1. ruthenium (No. 225), compressive loading in the [110] direction, uniaxial stress state: r2SCAN lowest vibrational frequency of a small supercell strained 4% in compression (rigid translations removed, imaginary shown as negative) 2.91 THz, lowest vibrational frequency of a small supercell strained 6% in compression (rigid translations removed, imaginary shown as negative) 1.99 THz
2. cleavage of the Si-N bond in Si(NH₂)(OH)₂-NHSiH₃ (Si3N4 cluster model) by aqueous HF in the presence of H₃PO₄, 3 additional explicit water molecules, 1 M preassociated etchant, associative pathway: ωB97M-V/SMD//B3LYP-D4 (remark: this method missed its lab check) ΔG of the reactant complex vs. separated reactants (25 °C) -9.1 kJ mol⁻¹, Gibbs energy of activation Δ‡G for TS1 measured from the isolated reactants (formation of the Si-O bond, 25 °C) 10.8 kJ mol⁻¹, G_rel of the 1st intermediate (adduct, T = 25 °C, referenced to separated reactants) -16.0 kJ mol⁻¹, TS2 free energy referenced to the free reactants (H-transfer step, T = 25 °C) -0.4 kJ mol⁻¹, relative Gibbs energy of the adduct INT2 (25 °C, separated reactants as zero) -39.5 kJ mol⁻¹, G(TS3) − ΣG(isolated reactants) for Si–F bond making with H transfer at 25 °C -7.0 kJ mol⁻¹
3. homogeneous gas-phase silylation step MoBr₄ + Si₂Cl₆ → Mo(SiCl₃)Br₃ + SiBrCl₃: transition-state theory with Eckart tunneling on ωB97M-V//ωB97X-D3(BJ) (remark: not checked against measurements) log10 of the high-pressure-limit rate constant (cm³ molecule⁻¹ s⁻¹) at 100 °C -40.9, log10 of the high-pressure-limit rate constant (cm³ molecule⁻¹ s⁻¹) at 200 °C -35.5, log10 of the high-pressure-limit rate constant (cm³ molecule⁻¹ s⁻¹) at 300 °C -32.0, log10 of the high-pressure-limit rate constant (cm³ molecule⁻¹ s⁻¹) at 400 °C -29.5
4. α-quartz silica (No. 154), Hᵢ-V(Si) pair, spin state with total moment 1 μB for defect charge -2 and 0 μB for defect charge -3, metastable form of the defect at charge -3: HISS (remark: one charge is never the lowest (negative U); an unsure charge correction; this method missed its lab check) charge-state transition level (2-/3-) referenced to the VBM 6.33 eV, charge-state transition level (2-/3-) under the CBM 2.64 eV
5. 4H-SiC (P63mc), W on Si's site, 4H polytype, quasi-cubic (k) Si site, charge +1, 1 unpaired electron: PBEsol (remark: its small supercell probably lowers the symmetry; rough, as its electronic state depends on the k-points) W–C distance to the 2 nearest C neighbors 1.98 Å, 3rd shortest W–C interatomic distance 1.99 Å, distance between W and its 4th closest C neighbour 2.01 Å
6. zirconium diboride (No. 191), dissolved Pd, chemical-potential range limited by precipitation of the pure elements or by vacancies forming spontaneously, without other compounds as competing phases: optB86b-vdW on r2SCAN geometries (remark: not checked against measurements; may not be converged with the cell's size; this route is in doubt) equilibrium interstitial diffusion activation energy Q in the Zr-rich limit, measured from its lowest-energy site 8.43 eV, equilibrium interstitial diffusion activation energy Q in the B-rich limit, measured from its lowest-energy site 8.97 eV
7. amorphous In-Ga-Zn oxide (In:Ga:Zn = 5:1:3), H atom (neighbours Zn at 1.62 Å (which has 3 O), In at 2.09 Å (5 O); nearest O at 2.58 and 2.62 Å) at an O vacancy holding one H (charge -1; as H on metal; the missing O was bonded to 3 In and 1 Zn; nearest metals In at 2.0 Å, In at 2.0 Å, Zn at 2.3 Å, In at 2.5 Å and In at 3.7 Å): LAK on r2SCAN geometries (remark: such values missed their lab check, which had only other elements; a learned potential made the glass; it may ionize in a larger cell; metals trap two of the electrons, and in HSE06 such forms are almost never as stable as charge +1) ²H quadrupole coupling constant C_Q 0.046 MHz, quadrupole asymmetry parameter η 0.51
8. indium zinc oxide (amorphous, 1 In per 5 Zn), O atom (neighbours Zn at 1.94 Å (which has 4 O), Zn at 1.97 Å (5 O), Zn at 2.10 Å (5 O), In at 2.12 Å (6 O)), sample 2, generated by quenching, no defect introduced, smeared by 1 eV, energy axis anchored to the peak position measured for ZnO: LAK with a full core hole on r2SCAN geometries (remark: not checked against measurements; a learned potential made the glass) O K-edge XANES peak height (absolute cross section, peak 1 of 2) 0.93 Mb, absolute height of the 2nd of 2 peaks in the oxygen K-edge absorption spectrum 1.00 Mb
9. diamond cubic silicon (No. 227), Au(Si)-Al(Si) pair, charge 0, spin 1, about C3v symmetry, nucleus: Si with 4 Si at 2.36 to 2.37 Å, 5.78 Å from the atom with the most spin, mean of 3 alike: PBEsol on HSE06 geometries (remark: the ground state is unsure; the isotropic part lacks core polarization) isotropic part of the ²⁹Si hyperfine tensor -4.76 MHz, anisotropic ²⁹Si hyperfine constant b (A∥ = a + 2b) -1.37 MHz
10. diamond-cubic Ge (Fd-3m), Mo on Ge's site, at the measured lattice, charge 0, spin 1, about Td symmetry, nucleus: Mo with 4 Ge at 2.48 to 2.49 Å, part of the defect and with the most spin: DD-PBE0 on HSE06 geometries (remark: not checked against measurements) quadrupole coupling constant e²qQ/h of ⁹⁵Mo 0.00 MHz
11. MgO (Fm-3m), Ga on Mg's site next to a vacancy of O, charge 0, spin 1/2, about C4v symmetry, nucleus: Ga with 5 O at 2.23 to 2.34 Å, part of the defect and with the most spin: DD-PBE0 on HSE06 geometries (remark: the isotropic part lacks core polarization) ⁶⁹Ga isotropic hyperfine coupling 5705 MHz, dipolar hyperfine coupling T(⁶⁹Ga) (A∥ = A_iso + 2T) -8.33 MHz
12. aqueous cleavage of the Si-N bond of SiCl(OH)2-NHSiH3 (a cluster model of nitride with leftover Cl) by HF with H3PO4, 3 additional explicit water molecules, 1 M preassociated etchant, associative pathway: ωB97M-V/C-PCM//B3LYP-D4 (remark: this method missed its lab check; ωB97M-V's Si-N barriers are far below those from measured etch rates) Gibbs energy of activation at 25 °C taken as the largest increase from the reactants or any preceding minimum 52.9 kJ mol⁻¹, log10 of the per-bond transition state theory rate in s⁻¹ at 25 °C with 1 M preformed etchant complex 3.5